We ran WC on the (101) surface of Zr4NiAg (space group P4/mcc) (6.2 Å film) and found that its density of states N(E) averaged over approximately EF ± 0.2 eV is 1.261 states/eV per atom.
When Ti3Ir2Pd (space group P4/mmm, #123) is calculated with r2SCAN+SOC (remark: doubtful: it includes the strain energy of another functional's geometry), the ΔEf is -0.8 eV atom⁻¹.
We ran r2SCAN meta-GGA on the (110) surface of Mn2CoZn (space group F-43m) (6.0 Å film) (remark: doubtful) and found that its work function is 4.6 eV.
We ran DFT (PBEsol) on a Hg atom occupying an Au lattice site in ordered K1.5Na0.5AuSb (space group Pm, #6) (sublattice concentration 1/8) (remark: doubtful) and found that its substitution energy E_sub is 0.6 eV.
When Ti3Nb2Ru5 (space group P4/mmm, #123) is calculated with HSE06 hybrid DFT, the calculated Eg is 0.0 eV.
We ran HISS on EuCuGa3 (space group I4mm) (remark: not the ground state) and found that its magnetization M is 1.4 μB per atom.
We ran r2SCAN meta-GGA on an Au atom occupying a Mg lattice site (site 1 of 3) in Mg2ZnO3 (space group Cmmm, #65) (sublattice concentration 1/16) and found that its a is 4.229 angstrom, its cell parameter along the b axis is 12.67 angstrom, its unit cell dimension c is 4.321 angstrom, its mean dopant–neighbour distance over the 6 closest atoms is 2.285 angstrom and its lattice volume change on a per-atom basis is 2.158 %.
When a vanadium atom occupying a Cr lattice site in TiCr (space group P6_3/mmc, #194) (sublattice concentration 1/18) is calculated with r2SCAN meta-GGA, the substitution energy E_sub is 0.0 eV.
We ran PET-OMat-S (machine-learned potential) on W substituting for Hg in cinnabar (HgS) (space group P3221) (1 in 12) (remark: doubtful: it includes the strain energy of another functional's geometry) and found that its substitution energy E_sub is 1.9 eV.
We ran DFT (PBEsol) on a neutral Na vacancy defect (site 1 of 2) in Na2LiTlCl6 (space group R3, #146) (40 atoms per supercell) (remark: doubtful: the cell's symmetry or starting geometry may have kept it from a lower structure) and found that its calculated energy of the lowest unoccupied state relative to the highest occupied state is 0.000 eV.
We ran PET-OMat-S (machine-learned potential) on a neutral Al vacancy defect (site 5 of 5) in In2Al5As7 (space group Cm, #8) (42-atom supercell, elemental reference states) and found that its formation energy is 3.6 eV.
When the (100) surface plane of K3VO4 (space group I-42m, #121) (t_film = 11.1 Å) is calculated with HISS, the electron affinity χ is 1.1 eV.
When Mg3Pb4S3Se4 (space group R3m, #160) is calculated with DFT (PBEsol), the calculated widest band gap in the vicinity of the Fermi level is 0.247 eV and the calculated energy of the lowest unoccupied state relative to the highest occupied state is 0.247 eV.
When the (11-20) surface plane of ordered InP0.75Sb0.25 (space group R3m, #160) (t_film = 8.5 Å) is calculated with DFT (PBEsol), the electron affinity χ is 3.9 eV.
We ran N12 on a 2D slab of BiAs3S6 (space group P2_1/m, #11) (1 ML) and found that its E_vac − E_VBM is 5.1 eV.
When a La atom occupying an Y lattice site (site 1 of 2) in Y3MoC3 (space group Cmcm, #63) (8.33% La doping) is calculated with DFT (PBEsol), the density of states N(E) averaged over approximately EF ± 0.4 eV is 0.403 states/eV per atom.
We ran r2SCAN+SOC on neutral antisite Nb on the Ga sublattice in Nb3Ru4Ga (space group R-3m, #166) (32 atoms per supercell) and found that its density of states N(E) averaged over approximately EF ± 0.4 eV is 0.757 states/eV per atom.
We ran EAM (force field) on CoNi4Cu3 (space group P3m1) and found that its cell volume per atom is 11 A^3/atom.
When a Ni atom occupying an In lattice site in TlSe-type In0.5Ga0.5Te (space group I4/mcm, #140) (sublattice concentration 1/8) is calculated with r2SCAN meta-GGA (remark: doubtful: the cell's symmetry or starting geometry may have kept it from a lower structure), the mean dopant–neighbour distance over the 10 closest atoms is 3.392 angstrom.
When a P atom occupying a Se lattice site in CsNa2SbSe4 (space group I-42m, #121) (sublattice concentration 1/16) is calculated with HSE06 hybrid DFT, the a is 7.687 angstrom, the unit cell dimension c is 9.339 angstrom, the average distance from the dopant site to its nearest neighbor is 2.442 angstrom and the lattice volume change on a per-atom basis is 0.066 %.
When Rb3KAg2Sb2 (space group Pm) is calculated with HISS, the calculated widest band gap in the vicinity of the Fermi level is 1.802 eV and the calculated energy of the lowest unoccupied state relative to the highest occupied state is 1.802 eV.
We ran HSE06+D3(BJ) on Zn substituting for Ga (next to 1 In and 3 Se) in In4Ga2TeSe5 (space group P3m1) (1 in 6) and found that its calculated widest band gap in the vicinity of the Fermi level is 0.778 eV, its calculated energy of the lowest unoccupied state relative to the highest occupied state is 0.000 eV, its total spin magnetic moment of the cell is 1 μB and its largest single-site spin moment (m_max) is 0.139 μB.
We ran HSE06 hybrid DFT on the (11-20) surface of TiIrGe (space group P-6m2) (4.2 Å film) (remark: doubtful) and found that its work function is 4.5 eV.
We ran PET-OMat-S (machine-learned potential) on a B atom occupying a N lattice site (next to 2 Hf, 2 Ti and 2 V) in Hf2Ti3VN6 (space group Pm, #6) (sublattice concentration 1/12) and found that its substitution energy E_sub is 2.0 eV.
We ran WC on the (0001) surface plane of Ba3CrN3 (space group P6_3/m, #176) (t_film = 8.1 Å) (remark: doubtful: it includes the strain energy of another functional's geometry) and found that its E_surf is 0.7 J m-2.
We ran revTPSS on a Pd atom occupying a Rh lattice site (next to 12 Rh) in YRh7 (space group Fm-3m, #225) (sublattice concentration 1/28) and found that its substitution energy E_sub is 0.3 eV.
We ran r2SCAN meta-GGA on the (110) surface of IrCoGa2 (space group P4/mmm) (8.3 Å film) and found that its E_surf is 1.5 J m-2.
We ran HSE06 hybrid DFT on the (010) surface plane of La3PtCu (space group C2/m, #12) (t_film = 6.1 Å) (remark: doubtful: it includes the strain energy of another functional's geometry) and found that its E_surf is 1.0 J m-2.
We ran DFT-LDA on the (11-20) surface plane of Ba2N (space group R-3m, #166) (t_film = 9.9 Å) and found that its work function is 2.3 eV.
When the (100) surface plane of SrCuIn3 (space group I4mm, #107) (t_film = 9.0 Å) is calculated with HSE06 hybrid DFT, the calculated Eg is 0.0 eV.
When C substituting for P in a sheet of CaPS3 (1 in 6) is calculated with r2SCAN meta-GGA (remark: doubtful: the cell's symmetry or starting geometry may have kept it from a lower structure), the largest single-site spin moment (m_max) is 0.191 μB.
When the (11-20) surface plane of IrCo3Ni (space group R3m, #160) (t_film = 3.8 Å) is calculated with DFT (PBEsol), the work function is 4.6 eV.